compound  space group  system  theory  remark  result  lab value
TiFe  Pm-3m  -  DFT (LDA)  -  DOS near EF (about ±0.2 eV) 0.338 states/eV per atom; mean Fermi speed 3.748 10⁵ m/s  -
HfTaSi2  No. 166  (11-20) surface, 3.7 Å film  DFT-PBE  -  DOS near EF (about ±0.2 eV) 0.506 states/eV per atom  -
CrFeSeTe  P3m1  -  DFT-PBEsol  -  DOS near EF (about ±0.2 eV) 0.515 states/eV per atom; mean Fermi speed 3.137 10⁵ m/s; spin polarization near the Fermi level 72.17 %; max. atomic spin moment ms 2.829 μ_B  -
nickel monoaluminide (NiAl)  No. 166  (11-20) surface, 5.4 Å film  DFT (LDA)  -  DOS near EF (about ±0.2 eV) 0.566 states/eV per atom  -
rock-salt NbC  Fm-3m  -  DFT (LDA)  -  DOS near EF (about ±0.2 eV) 0.357 states/eV per atom; mean Fermi speed 8.241 10⁵ m/s  -
ZnPb  No. 221  (110) surface, 10.4 Å film  DFT-PBE  -  DOS near EF (about ±0.2 eV) 0.447 states/eV per atom  -
TiPdSi2  No. 31  (100) surface, 7.8 Å film  DFT (LDA)  -  DOS near EF (about ±0.2 eV) 0.577 states/eV per atom  -
TaNbRu2  P2/m  (100) surface, 9.0 Å film  DFT-r2SCAN  -  DOS near EF (about ±0.2 eV) 0.509 states/eV per atom  -
WRuO4  Cmmm  (010) surface, 6.8 Å film  DFT-PBEsol  -  DOS near EF (about ±0.2 eV) 0.541 states/eV per atom  -
TiMoSi2  No. 44  (100) surface, 9.2 Å film  DFT-PBEsol  -  DOS near EF (about ±0.2 eV) 0.547 states/eV per atom  -
InGaPSb  No. 156  -  DFT-PBE  -  DOS near EF (about ±0.2 eV) 0.152 states/eV per atom  -
FeCo5  No. 187  (11-20) surface, 6.1 Å film  DFT-PBEsol  -  DOS near EF (about ±0.2 eV) 0.954 states/eV per atom; max. atomic spin moment ms 2.856 μ_B  -
BaSr  Cmmm  (010) surface, 10.1 Å film  revPBE+D3(BJ)  -  DOS near EF (about ±0.2 eV) 1.183 states/eV per atom  -
TiSbSe2Te2  No. 6  2D sheet, 2 layers  PBE+D3(BJ)  -  DOS near EF (about ±0.2 eV) 0.346 states/eV per atom  -
MoFe  No. 67  -  DFT-PBE  -  DOS near EF (about ±0.2 eV) 0.718 states/eV per atom; spin polarization near the Fermi level 4.45 %; max. atomic spin moment ms 2.391 μ_B  -
NiFe  C2/m  -  DFT-PBE  -  DOS near EF (about ±0.2 eV) 0.863 states/eV per atom; mean Fermi speed 3.041 10⁵ m/s; spin polarization near the Fermi level -63.12 %; max. atomic spin moment ms 2.642 μ_B  Fe0.5Ni0.5 (alloy, Fm-3m): ordered moment 2.6 μB (for Fe, neutron diffraction and magnetometry)
PdSe2  Pa-3  (100) surface, 12.4 Å film  DFT-PBEsol  -  DOS near EF (about ±0.2 eV) 0.466 states/eV per atom  -
titanium disilicide (TiSi2)  -  (001)-oriented film, about 11 Å thick, with V for the outermost Ti  DFT-r2SCAN  -  DOS near EF (about ±0.2 eV) 0.521 states/eV per atom  -
WVO4  No. 65  (100) surface, 10.0 Å film  DFT-PBE  -  DOS near EF (about ±0.2 eV) 0.427 states/eV per atom; spin polarization near the Fermi level 55.64 %  -
lacunar spinel Mo4GaS8  No. 216  (001) surface, 4.8 Å film  DFT-PBEsol  -  DOS near EF (about ±0.2 eV) 0.378 states/eV per atom; spin polarization near the Fermi level 2.07 %; max. atomic spin moment ms 0.042 μ_B  -
AuPdZn2  Fm-3m  (110) surface, 4.4 Å film  DFT-PBE  doubtful  DOS near EF (about ±0.2 eV) 0.329 states/eV per atom  -
RuNi  No. 12  (100) surface, 16.7 Å film  PBE+D2  -  DOS near EF (about ±0.2 eV) 1.235 states/eV per atom  -
MnFeCo2  No. 44  (010) surface, 4.0 Å film  DFT-PBEsol  doubtful  DOS near EF (about ±0.2 eV) 0.954 states/eV per atom  -
NaCl-type lanthanum phosphide  -  (001) surface, 12.1 Å film  DFT-PBE  doubtful  DOS near EF (about ±0.2 eV) 0.045 states/eV per atom  -
AuBe  No. 198  (001) surface, 9.3 Å film  r2SCAN+D3(BJ)-ATM  -  DOS near EF (about ±0.2 eV) 0.250 states/eV per atom  -
Li2Mg4CoAu  R-3m  (11-20) surface, 9.0 Å film  DFT-PBEsol  -  DOS near EF (about ±0.2 eV) 0.572 states/eV per atom  -
face-centered cubic platinum  -  (110) surface, 12.5 Å film  DFT-PBEsol  -  DOS near EF (about ±0.2 eV) 1.807 states/eV per atom  -
CoNiGeSi  No. 11  (010) surface, 6.5 Å film  DFT-PBE  -  DOS near EF (about ±0.2 eV) 0.728 states/eV per atom  -
Mn3Sn  No. 194  (0001) surface, 6.4 Å film  DFT-r2SCAN  -  DOS near EF (about ±0.2 eV) 0.908 states/eV per atom; spin polarization near the Fermi level -44.37 %; max. atomic spin moment ms 3.509 μ_B  -
C40 vanadium disilicide  No. 181  -  DFT (LDA)  -  DOS near EF (about ±0.2 eV) 0.591 states/eV per atom  -
HfCoNiSi2  No. 119  (100) surface, 7.5 Å film  RPBE  -  DOS near EF (about ±0.2 eV) 0.788 states/eV per atom  -
silver subfluoride (Ag2F)  No. 164  (10-10) surface, 10.0 Å film  DFT-PBE  -  DOS near EF (about ±0.2 eV) 0.101 states/eV per atom  -